Task: estimate the r²SCAN result for IrSrBa2S6 (Fm-3m).
Answer: formation energy -1.29 eV per atom

Task: estimate the SCAN+rVV10 result for alpha-antimony tritelluride (strained +1.12% in shear between [1-100] and [0001]).
Answer: energy relative to the unstrained cell 0.325 meV/atom and shear stress 0.269 GPa

Q: What does r²SCAN give for Ga3Al3Rh4Ir2 (Pmmm) (uniaxially strained by +0.8% along [100])?
A: The energy relative to the unstrained cell is 0.543 meV/atom and the uniaxial stress, positive in tension is 1.378 GPa.

Task: estimate the PBEsol result for Ru2SrBaO6 (P6_3/mmc).
Answer: density of states within about 0.4 eV of the Fermi level 0.599 states/eV per atom